r2SCAN meta-GGA predicts that Cu substituting for Ni in PdNiGeSi in Pmc21 (1 in 8) has a D(E) averaged from about 0.4 eV below to about 0.4 eV above E_F of 0.276 states/eV per atom.

DFT (PBEsol) predicts that the point defect B_C in zirconium monocarbide in No. 194 (1 in 16) has a D(E) averaged from about 0.4 eV below to about 0.4 eV above E_F of 0.161 states/eV per atom.

RPBE gives the point defect Pb_Ge in GeSi3C3Sn in No. 156 (1 in 4) a D(E) averaged from about 0.4 eV below to about 0.4 eV above E_F of 0.188 states/eV per atom.

DFT (PBEsol) gives a neutral C interstitial in L12 TaIr3 in Pm-3m (32-atom cell) a D(E) averaged from about 0.4 eV below to about 0.4 eV above E_F of 0.388 states/eV per atom.

DFT (PBEsol) predicts that the point defect Sb_S in Cd3SSe2 in No. 164 (1 in 4) (remark: doubtful: the average over energy may be far from the value at the Fermi level itself, and can even change the other way) has a D(E) averaged from about 0.4 eV below to about 0.4 eV above E_F of 0.278 states/eV per atom.

WC predicts that α′-CoFe (remark: doubtful) has a D(E) averaged from about 0.4 eV below to about 0.4 eV above E_F of 0.657 states/eV per atom and a spin polarization P close to the Fermi level of -55.31 %.

r2SCAN meta-GGA gives Zr2CoNi3Si4 in No. 21 a D(E) averaged from about 0.4 eV below to about 0.4 eV above E_F of 0.461 states/eV per atom, a spin polarization P close to the Fermi level of 0.36 % and a maximum site-projected spin moment of 1.034 Bohr magnetons.

r2SCAN meta-GGA gives the point defect P_C in GeSiCSn in No. 160 (1 in 7) (remark: doubtful) a D(E) averaged from about 0.4 eV below to about 0.4 eV above E_F of 0.130 states/eV per atom.